{"compound": "a-SiO2 (4.1 OH/nm²)", "system": "reaction Ru(chd)(CO)3 → Ru(chd)(CO)2* + CO (Ru(chd)(CO)3 = tricarbonyl(1,3-cyclohexadiene)ruthenium) at a full inhibitor layer of bis(dimethylamino)dimethylsilane (bound by SiMe2(NMe2)2 + H* → SiC4H12N* + C2H7N; 2.1 per nm²), 1.45 nm² cell", "method": "r2SCAN+rVV10", "remark": "one patch of a glass that a learned potential made; the slab has a lower form", "Bader partial charge on the reacting O atom in the transition-state structure [e]": -1.46, "Bader partial charge on the reacting Ru atom in the transition-state structure [e]": 0.81, "Bader partial charge on the reacting C atom in the transition-state structure [e]": 1.14}